aqueous conversion of [Bi(C2H3O2)(OH)(H2O)4]⁺ (pentagonal pyramidal, singlet, ligand bound by 1 carboxyl O) to [Bi(C2H3O2)(OH)(H2O)3]⁺ (pentagonal pyramidal, singlet, ligand bound by 2 carboxyl O), balanced by liquid water; ligand, in any protonation state: acetate | ωB97M-V/SMD//B3LYP-D4 with no outer waters (remark: not checked against measurements) | standard Gibbs energy change at 25 °C: -13.7 kJ/mol
aqueous conversion of [Zr(C9H6NO)(OH)3(H2O)] (distorted octahedral, singlet, ligand bound by 1 phenolic O and 1 ring N) to [Zr(C9H6NO)(OH)3(H2O)2] (octahedral, singlet, ligand bound by 1 phenolic O), balanced by liquid water; ligand, in any protonation state: 8-hydroxyquinolinate | LC-ωPBE-D3(BJ)/SMD//B3LYP-D4 with no outer waters (remark: not checked against measurements) | standard Gibbs energy change at 25 °C: 36.5 kJ/mol
aqueous conversion of [Ce(C6H8N3O2)(H2O)7]²⁺ (tricapped trigonal prismatic, doublet, ligand bound by 1 amine N and 1 carboxyl O, protonated at ring N) to [Ce(C6H8N3O2)(H2O)6]²⁺ (tricapped trigonal prismatic, doublet, ligand bound by 1 amine N, 1 carboxyl O and 1 ring N, protonated at ring N), balanced by liquid water; ligand, in any protonation state: L-histidinate | ωB97M-V/SMD//B3LYP-D4 with no outer waters (remark: not checked against measurements) | standard Gibbs energy change at 25 °C: -10.1 kJ/mol
aqueous conversion of [Ge(C6H4NO2)(OH)3(H2O)] (distorted octahedral, singlet, ligand bound by 1 carboxyl O and 1 ring N) to [Ge(C6H4NO2)(OH)3] (trigonal bipyramidal, singlet, ligand bound by 1 carboxyl O and 1 ring N), balanced by liquid water; ligand, in any protonation state: picolinate | LC-ωPBE-D3(BJ)/SMD//B3LYP-D4 with no outer waters (remark: not checked against measurements) | standard Gibbs energy change at 25 °C: -16.6 kJ/mol
aqueous conversion of [Ru(C2H3O2)2(H2O)4] (octahedral, singlet, ligand bound by 2 carboxyl O) to [Ru(C2H3O2)2(H2O)3] (octahedral, singlet, ligand bound by 3 carboxyl O), balanced by liquid water; ligand, in any protonation state: acetate | ωB97M-V/SMD//B3LYP-D4 with no outer waters (remark: not checked against measurements) | standard Gibbs energy change at 25 °C: 8.5 kJ/mol
aqueous conversion of [Ce(H2PO4)2(H2O)7]²⁺ (tricapped trigonal prismatic, singlet, ligand bound by 2 phosphoryl O, protonated at phosphoryl O ×4) to [Ce(H2PO4)2(H2O)6]²⁺ (square antiprismatic, singlet, ligand bound by 2 phosphoryl O, protonated at phosphoryl O ×4), balanced by liquid water; ligand, in any protonation state: phosphate | PBE0-D3(BJ)/SMD//B3LYP-D4 with no outer waters (remark: not checked against measurements) | standard Gibbs energy change at 25 °C: -13.6 kJ/mol
the aqueous conversion of [Zn(CH2N5)(OH)(H2O)3] (distorted trigonal bipyramidal, singlet, ligand bound by 1 ring N) to [Zn(CH2N5)(OH)(H2O)2] (tetrahedral, singlet, ligand bound by 1 ring N), balanced by liquid water; ligand, in any protonation state: 5-aminotetrazolate | LC-ωPBE-D3(BJ)/SMD//B3LYP-D4 with no outer waters (remark: not checked against measurements) | standard Gibbs energy change at 25 °C: -10.3 kJ/mol
the aqueous conversion of [Mn(C2H5NO2)(OH)(H2O)4]²⁺ (octahedral, quintet, ligand bound by 1 carboxyl O, protonated at amine N) to [Mn(C2H5NO2)(OH)(H2O)3]²⁺ (octahedral, quintet, ligand bound by 2 carboxyl O, protonated at amine N), balanced by liquid water; ligand, in any protonation state: glycinate | r2SCAN-D4/SMD//B3LYP-D4 with no outer waters (remark: not checked against measurements) | standard Gibbs energy change at 25 °C: 21.8 kJ/mol
the aqueous conversion of [Sn(HSO4)(H2O)4]⁺ (square pyramidal, singlet, ligand bound by 1 sulfuryl O, protonated at sulfuryl O) to [Sn(HSO4)(H2O)3]⁺ (seesaw, singlet, ligand bound by 1 sulfuryl O, protonated at sulfuryl O), balanced by liquid water; ligand, in any protonation state: sulfate | ωB97M-V/SMD//B3LYP-D4 with 12 explicit outer waters and a learned potential's vibrations (remark: not checked against measurements; unsure by about 10 kJ/mol) | standard Gibbs energy change at 25 °C: 9.0 kJ/mol
aqueous conversion of [Cd(C2O4)(OH)(H2O)2]⁻ (distorted trigonal bipyramidal, singlet, ligand bound by 2 carboxyl O) to [Cd(C2O4)(OH)(H2O)3]⁻ (trigonal bipyramidal, singlet, ligand bound by 1 carboxyl O), balanced by liquid water; ligand, in any protonation state: oxalate | ωB97M-V/SMD//B3LYP-D4 with no outer waters (remark: not checked against measurements) | standard Gibbs energy change at 25 °C: 29.9 kJ/mol
aqueous conversion of [Sb(H3SiO4)2(OH)(H2O)] (seesaw, singlet, ligand bound by 2 O, protonated at O ×6) to [Sb(H3SiO4)2(OH)(H2O)2] (square pyramidal, singlet, ligand bound by 2 O, protonated at O ×6), balanced by liquid water; ligand, in any protonation state: silicate | PBE0-D3(BJ)/SMD//B3LYP-D4 with no outer waters (remark: not checked against measurements) | standard Gibbs energy change at 25 °C: 16.7 kJ/mol
aqueous conversion of [Co(C2H3N3)2(H2O)4]³⁺ (octahedral, singlet, ligand bound by 2 ring N, protonated at ring N ×2) to [Co(C2H3N3)(C2H4N3)(OH)(H2O)3]³⁺ (octahedral, quintet, ligand bound by 2 ring N, protonated at ring N ×3), balanced by liquid water; ligand, in any protonation state: 1,2,4-triazole | LC-ωPBE-D3(BJ)/SMD//B3LYP-D4 with no outer waters (remark: not checked against measurements) | standard Gibbs energy change at 25 °C: 67.5 kJ/mol
aqueous conversion of [Mg(C6H5O2)(H2O)4]⁺ (octahedral, singlet, ligand bound by 1 phenolic O and 1 phenolic OH, protonated at coordinated phenolic O) to [Mg(C6H5O2)(H2O)3]⁺ (trigonal bipyramidal, singlet, ligand bound by 1 phenolic O and 1 phenolic OH, protonated at coordinated phenolic O), balanced by liquid water; ligand, in any protonation state: catecholate | PBE0-D3(BJ)/SMD//B3LYP-D4 with no outer waters (remark: not checked against measurements) | standard Gibbs energy change at 25 °C: 12.8 kJ/mol
the aqueous conversion of [Y(C2H5O7P2)(H2O)6] (square antiprismatic, singlet, ligand bound by 2 phosphoryl O, protonated at alcohol O and phosphoryl O) to [Y(C2H5O7P2)(H2O)5] (dodecahedral, singlet, ligand bound by 3 phosphoryl O, protonated at alcohol O and phosphoryl O), balanced by liquid water; ligand, in any protonation state: 1-hydroxyethane-1,1-diphosphonate | LC-ωPBE-D3(BJ)/SMD//B3LYP-D4 with no outer waters (remark: not checked against measurements) | standard Gibbs energy change at 25 °C: -8.5 kJ/mol
the aqueous conversion of [Ti(C2O4)2(H2O)3] (pentagonal bipyramidal, singlet, ligand bound by 4 carboxyl O) to [Ti(C2O4)2(H2O)2] (octahedral, singlet, ligand bound by 4 carboxyl O), balanced by liquid water; ligand, in any protonation state: oxalate | r2SCAN-D4/SMD//B3LYP-D4 with no outer waters (remark: not checked against measurements) | standard Gibbs energy change at 25 °C: -7.4 kJ/mol
aqueous conversion of [GeF(OH)(H2O)2] (seesaw, singlet) to [GeF(OH)] (bent, singlet), any H2O consumed or released counted as liquid water | PBE0-D3(BJ)/SMD//B3LYP-D4 with no outer waters (remark: not checked against measurements) | standard Gibbs energy change at 25 °C: -1.1 kJ/mol
aqueous conversion of [Sc(C6H6O7)(H2O)4]⁺ (distorted pentagonal bipyramidal, singlet, ligand bound by 1 alcohol OH and 2 carboxyl O, protonated at carboxyl O and coordinated alcohol O) to [Sc(C6H6O7)(H2O)5]⁺ (capped trigonal prismatic, singlet, ligand bound by 2 carboxyl O, protonated at alcohol O and carboxyl O), balanced by liquid water; ligand, in any protonation state: citrate | PBE0-D3(BJ)/SMD//B3LYP-D4 with no outer waters (remark: not checked against measurements) | standard Gibbs energy change at 25 °C: 24.8 kJ/mol
aqueous conversion of [Ge(C2H4O2)(OH)(H2O)]⁺ (distorted trigonal pyramidal, singlet, ligand bound by 1 carboxyl O, protonated at carboxyl O) to [Ge(C2H3O2)(H2O)2]⁺ (trigonal pyramidal, singlet, ligand bound by 1 carboxyl O), balanced by liquid water; ligand, in any protonation state: acetate | r2SCAN-D4/SMD//B3LYP-D4 with no outer waters (remark: not checked against measurements) | standard Gibbs energy change at 25 °C: 13.4 kJ/mol
the aqueous conversion of [Hf(C5H7O2)2(OH)2(H2O)] (pentagonal bipyramidal, singlet, ligand bound by 4 carbonyl O) to [Hf(C5H7O2)2(OH)2] (octahedral, singlet, ligand bound by 4 carbonyl O), balanced by liquid water; ligand, in any protonation state: acetylacetonate | ωB97M-V/SMD//B3LYP-D4 with no outer waters (remark: not checked against measurements) | standard Gibbs energy change at 25 °C: -15.3 kJ/mol
aqueous conversion of [Fe(C6H19N4)(OH)(H2O)2]³⁺ (distorted octahedral, sextet, ligand bound by 3 amine N, protonated at amine N) to [Fe(C6H19N4)(OH)(H2O)2]³⁺ (octahedral, doublet, ligand bound by 3 amine N, protonated at amine N), ligand, in any protonation state: triethylenetetramine | r2SCAN-D4/SMD//B3LYP-D4 with no outer waters (remark: not checked against measurements) | standard Gibbs energy change at 25 °C: 26.0 kJ/mol
aqueous conversion of [Ce(H2PO2)(H2O)7]²⁺ (dodecahedral, doublet, ligand bound by 1 O) to [Ce(H2PO2)(H2O)8]²⁺ (capped square antiprismatic, doublet, ligand bound by 1 O), balanced by liquid water; ligand, in any protonation state: hypophosphite | ωB97M-V/SMD//B3LYP-D4 with no outer waters (remark: not checked against measurements) | standard Gibbs energy change at 25 °C: -0.2 kJ/mol
aqueous conversion of [Cd(C2H4NO2)2(H2O)2] (distorted octahedral, singlet, ligand bound by 2 amine N and 2 carboxyl O) to [Cd(C2H4NO2)2(H2O)] (trigonal bipyramidal, singlet, ligand bound by 2 amine N and 2 carboxyl O), balanced by liquid water; ligand, in any protonation state: glycinate | r2SCAN-D4/SMD//B3LYP-D4 with no outer waters (remark: not checked against measurements) | standard Gibbs energy change at 25 °C: 5.0 kJ/mol
aqueous conversion of [As(C3H3O4)2(OH)4]⁻ (octahedral, singlet, ligand bound by 2 carboxyl O, protonated at carboxyl O ×2) to [As(C3H2O4)(C3H3O4)(OH)3]⁻ (octahedral, singlet, ligand bound by 3 carboxyl O, protonated at carboxyl O), balanced by liquid water; ligand, in any protonation state: malonate | PBE0-D3(BJ)/SMD//B3LYP-D4 with no outer waters (remark: not checked against measurements) | standard Gibbs energy change at 25 °C: -22.3 kJ/mol
aqueous conversion of [Ru(NH3)5(H2O)2]⁴⁺ (capped trigonal prismatic, singlet) to [Ru(NH3)5(H2O)]⁴⁺ (octahedral, triplet), any H2O consumed or released counted as liquid water | LC-ωPBE-D3(BJ)/SMD//B3LYP-D4 with no outer waters (remark: not checked against measurements) | standard Gibbs energy change at 25 °C: -15.6 kJ/mol
aqueous conversion of [Fe(C4H5NO4)(H2O)3]⁺ (distorted octahedral, sextet, ligand bound by 1 amine N and 2 carboxyl O) to [Fe(C4H5NO4)(H2O)3]⁺ (octahedral, sextet, ligand bound by 1 amine N and 2 carboxyl O), ligand, in any protonation state: iminodiacetate | r2SCAN-D4/SMD//B3LYP-D4 with no outer waters (remark: not checked against measurements) | standard Gibbs energy change at 25 °C: 1.6 kJ/mol
the aqueous conversion of [Fe(NO3)(OH)(H2O)4] (octahedral, quintet, ligand bound by 1 O) to [Fe(NO3)(OH)(H2O)3] (octahedral, quintet, ligand bound by 2 O), balanced by liquid water; ligand, in any protonation state: nitrate | PBE0-D3(BJ)/SMD//B3LYP-D4 with no outer waters (remark: not checked against measurements) | standard Gibbs energy change at 25 °C: -10.4 kJ/mol
aqueous conversion of [Ti(SO4)(H2O)5]⁺ (octahedral, doublet, ligand bound by 1 sulfuryl O) to [Ti(SO4)(H2O)4]⁺ (octahedral, doublet, ligand bound by 2 sulfuryl O), balanced by liquid water; ligand, in any protonation state: sulfate | r2SCAN-D4/SMD//B3LYP-D4 with no outer waters (remark: not checked against measurements) | standard Gibbs energy change at 25 °C: 14.6 kJ/mol
the aqueous conversion of [La(C3H3O4)(H2O)8]²⁺ (tricapped trigonal prismatic, singlet, ligand bound by 1 carboxyl O, protonated at carboxyl O) to [La(C3H3O4)(H2O)7]²⁺ (capped square antiprismatic, singlet, ligand bound by 2 carboxyl O, protonated at carboxyl O), balanced by liquid water; ligand, in any protonation state: malonate | r2SCAN-D4/SMD//B3LYP-D4 with no outer waters (remark: not checked against measurements) | standard Gibbs energy change at 25 °C: -4.3 kJ/mol
aqueous conversion of [Zr(C5H8NO2)(OH)3(H2O)] (distorted octahedral, singlet, ligand bound by 1 amine N and 1 carboxyl O) to [Zr(C5H9NO2)(OH)4(H2O)] (octahedral, singlet, ligand bound by 1 carboxyl O, protonated at amine N), balanced by liquid water; ligand, in any protonation state: L-prolinate | ωB97M-V/SMD//B3LYP-D4 with no outer waters (remark: not checked against measurements) | standard Gibbs energy change at 25 °C: 18.6 kJ/mol
aqueous conversion of [Co(H3SiO4)2(H2O)4]⁺ (octahedral, singlet, ligand bound by 2 O, protonated at O ×6) to [Co(H3SiO4)2(H2O)4]⁺ (octahedral, quintet, ligand bound by 2 O, protonated at O ×6), ligand, in any protonation state: silicate | LC-ωPBE-D3(BJ)/SMD//B3LYP-D4 with no outer waters (remark: not checked against measurements) | standard Gibbs energy change at 25 °C: 7.1 kJ/mol
aqueous conversion of [AsO(C6H4O2)]⁻ (trigonal pyramidal, singlet, ligand bound by 2 phenolic O) to [AsO(C6H5O2)(OH)]⁻ (trigonal pyramidal, singlet, ligand bound by 1 phenolic O, protonated at phenolic O), balanced by liquid water; ligand, in any protonation state: catecholate | r2SCAN-D4/SMD//B3LYP-D4 with no outer waters (remark: not checked against measurements) | standard Gibbs energy change at 25 °C: 13.5 kJ/mol
aqueous conversion of [Hg(CH2N5)2(H2O)2] (distorted seesaw, singlet, ligand bound by 2 ring N) to [Hg(CH2N5)2] (linear, singlet, ligand bound by 2 ring N), balanced by liquid water; ligand, in any protonation state: 5-aminotetrazolate | ωB97M-V/SMD//B3LYP-D4 with no outer waters (remark: not checked against measurements) | standard Gibbs energy change at 25 °C: -6.0 kJ/mol